Computed values

* NaInP2Se6 in Fdd2: r2SCAN bulk modulus 15 GPa
* half-Heusler ZrCoSb in F-43m, No. 216: r2SCAN net moment 0.0 μB per atom